crystal  system  theory  remark  charge state with minimum formation energy at the In₀.₅Ga₀.₅As VBM [e]  most stable defect charge when the Fermi energy is at the bottom of the In₀.₅Ga₀.₅As conduction band [e]
Ge on Ga's site with added H near the interface of Al2O3 on cation-terminated In0.5Ga0.5As(001)  3.6 Å into the In0.5Ga0.5As from interface 1, the upper cation-terminated (001) face of In0.5Ga0.5As against Al2O3  HISS  one site in one model; shallow levels aren't counted; the passivant doesn't stay bonded at the defect; includes a wider rearrangement of the stack  2  0.00